Computed values

formula, symmetry, case, theory, remark, surface energy [J/m2]
Hf2Ga2Al, Fdd2, "(100) surface, 11.6 Å film", HSE03, doubtful: it includes the strain energy of another functional's geometry, 1.75
LuYO4, Cm, "(010) facet, slab thickness = 3.6 Å", TM, doubtful: it includes the strain energy of another functional's geometry, 1.46
IrNiCu4, P4/mmm, "(110) facet, slab thickness = 9.2 Å", DFT (r2SCAN), -, 2.16
SrNi2Si, Pmmn, "(100) surface, 6.0 Å film", r²SCAN+rVV10, -, 1.55
Ti3Pt2NiSi3, P3m1, "(11-20) facet, slab thickness = 8.1 Å", PET-OMat-S (machine-learned potential), -, 2.04
LaPdP, P63/mmc, "(11-20) facet, slab thickness = 4.2 Å", DFT-PBEsol, -, 1.35
LaIrPtSi2, P4/nmm, "(100) facet, slab thickness = 8.4 Å", DFT (r2SCAN), -, 1.61
WPt2Ni, I4/mmm, "(100) facet, slab thickness = 9.5 Å", EAM (force field), -, 2.30
tetragonal double perovskite strontium zinc tungstate, -, "(100) facet, slab thickness = 11.1 Å", hybrid DFT (HSE06), -, 1.04
Ti6Ta2Mo, P-3, "(0001) facet, slab thickness = 5.6 Å", hybrid DFT (HSE06), doubtful: it includes the strain energy of another functional's geometry, 2.46
CoCu3Al6, P3m1, "(11-20) facet, slab thickness = 4.1 Å", DFT (r2SCAN), -, 1.49
Ti3In2, R-3m, "(10-11) facet, slab thickness = 11.7 Å", DFT (r2SCAN), doubtful: it includes the strain energy of another functional's geometry, 1.48
Mg2Pb3S4Se, R-3m, "(11-20) facet, slab thickness = 6.0 Å", LAK, doubtful: it includes the strain energy of another functional's geometry, 0.54
Ba6NiCu, P-31c, "(10-10) surface, 13.2 Å film", DFT-PBEsol, -, 0.40
CrIr2, Cmcm, "(001) surface, 6.4 Å film", hybrid DFT (HSE06), doubtful: it includes the strain energy of another functional's geometry, 2.77
Y2Pt2Bi, P4/mbm, "(100) surface, 3.9 Å film", BEEF-vdW, doubtful: it includes the strain energy of another functional's geometry, 1.13
MnPt2Zn8, Immm, "(010) facet, slab thickness = 3.5 Å", DFT (r2SCAN), not the ground state, 0.97
Ca2CdAsBi, Cmc21, "(100) surface, 6.7 Å film", DFT (LDA), doubtful: it includes the strain energy of another functional's geometry, 0.84
YB2C, Pbam, "(100) facet, slab thickness = 6.7 Å", hybrid DFT (HSE06), doubtful: it includes the strain energy of another functional's geometry, 2.51
Pd5Zn, P-62m, "(10-10) surface, 4.1 Å film", PET-MAD-S 1.6 (machine-learned potential), -, 1.80
BaCuCrTe3, P21/m, "(010) facet, slab thickness = 10.5 Å", DFT (r2SCAN), -, 0.53
Zr2N2O, C2/m, "(110) surface, 11.7 Å film", vdW-DF2, doubtful: it includes the strain energy of another functional's geometry, 1.77
CsK4H5, C2/m, "(010) surface, 8.1 Å film", DFT (r2SCAN), -, 0.29
ordered Ta0.5Nb0.5W, P4/mmm, "(110) facet, slab thickness = 9.1 Å", vdW-DF3-opt1, doubtful: it includes the strain energy of another functional's geometry, 3.08
Al4NP3, R3m, "(11-20) surface, 7.4 Å film", optB88-vdW, doubtful: it includes the strain energy of another functional's geometry, 0.77
Cs2Pd3S4, Fmmm, "(110) surface, 10.8 Å film", HISS, doubtful: it includes the strain energy of another functional's geometry, 0.93
VTiSi4, F222, "(110) surface, 4.0 Å film", DFT (r2SCAN), doubtful: it includes the strain energy of another functional's geometry, 1.94
FeCo5, P4/mmm, "(110) surface, 6.9 Å film", hybrid DFT (HSE06), doubtful: it includes the strain energy of another functional's geometry, 1.80
Cs4ZnAs2, R-3m, "(11-20) surface, 15.4 Å film", DFT-PBEsol, -, 0.24
Ta3TiVC5, I4mm, "(110) surface, 8.7 Å film", DFT (r2SCAN), -, 1.56
ordered Mg0.5Zn0.5Sc, P4/mmm, "(110) facet, slab thickness = 7.0 Å", hybrid DFT (HSE06), doubtful: it includes the strain energy of another functional's geometry, 1.26
SrAg2Bi2, P4/nmm, "(100) facet, slab thickness = 9.5 Å", DFT (LDA), doubtful: it includes the strain energy of another functional's geometry, 0.75